DFT results

Calculations on Na3BaMo4O12 (Im-3) with r²SCAN yield a bulk elastic modulus of 146 GPa.
Calculations on Sr2ZnO2Se (R3m) with r²SCAN yield a volume of 20 A^3/atom.
With r²SCAN, we obtain for Nd6C5O6 (P-1) a density of 6.07 g/cm³.
With r²SCAN, we obtain for LaAlI6 (P-1) a ΔH_f of -1.3 eV/atom.
Calculations on FeGaN2 (I-42d) with r²SCAN yield a modulus of elasticity in shear of 80 GPa and a Young's modulus of 210 GPa.
Calculations on GdNb2O6 (P-1) with r²SCAN yield a volume of 14 A^3/atom.
Calculations on HfZr3Sn4O12 (P1) with r²SCAN yield a ΔH_f of -2.8 eV/atom.
Calculations on LuCuO2 (R-3m) with r²SCAN yield a bulk elastic modulus of 136 GPa.
With HSE06, we obtain for HgCdSi2As4 (P2221) a theoretical band-gap energy of 0.9 eV.
Calculations on a (100)-oriented Re8OsSiAs20 surface (C2/m) with r²SCAN yield an adsorption energy of intact H2 (r²SCAN) of -0.37 eV.
With HSE06, we obtain for RaSr2(O2)3 (C2/m) a theoretical band-gap energy of 4.2 eV.
With the study of a defect (r2SCAN, along one configuration coordinate), we obtain for a N(O) center in β-HfMo2O8 (C2/c) a Huang-Rhys factor of the defect of 11.5 and a RT width of the acceptor PL band of 0.66 eV.